First-principles data

hydroxylated (0001) slab of wurtzite ZnO (bridging OH: 5.6 nm⁻²), surface Zn atom (bonded to 3 O, and to O of the adsorbate; 1.2 Å below the adsorbate-free surface's top heavy atom) beside reacted iPrOH (split into C3H7O (on Zn) and H (on O)), surface concentration Γ = 0.92 nm⁻² by HSE06 ΔSCF on r²SCAN+rVV10 geometries (remark: the slab has an unscreened polarization field; the slab's own field lowers the top's lines by roughly 0.2 eV against the substrate's; its calibration, in a metal, may not carry over; other products may be lower) -> Zn 2p3/2 binding energy (referenced to the vacuum level of the adsorbate-free surface, calibrated to one measured line) 1024.24 eV